Simulation summary

With r²SCAN, we obtain for the (010) face of monoclinic gallium oxide (Ga2O3) (C2/m, no. 12) (β-gallia-type structure, axes b < c < a, β = 104°, 13.7 Å slab, relaxed in the 1×1 cell, a cut that shares one atomic plane's atoms between the two sides, with Ga and O outermost on both sides) (remark: a lower structure may be missing; may depend on the slab's thickness; the clean faces are a reconstruction, which may need heat to form; may be a surface state) an ionization potential (IP) of the highest occupied state of 7.24 eV.